Simulation summary

Co2MnGe [Fm-3m, #225], neutral Co vacancy | r2SCAN | change in total cell magnetization due to one vacancy -2 μB
SrBiO3 [P21/c], interstitial Li | r2SCAN | V(host + one Li atom) − V(host) 11.3 Å³ | Δμ_tot of the cell upon incorporation of a single Li atom 0.00 μB